Q: What does r2SCAN+rVV10 give for F-covered GaAs(110) at a coverage of 3.0 F atoms/nm², starting from the clean surface (1.35 nm^2 surface supercell) (remark: a rebuilt layer, which a real surface needn't reach; from a provisional projection)?
A: The average ICOHP of uncleaved gallium–arsenic back bonds before the surface is modified (raised surface Ga with 2 added F attached) is -5.55 eV and the ⟨ICOHP⟩ of intact Ga–As back bonds after modification (lifted surface Ga carrying 2 added F) is -5.05 eV.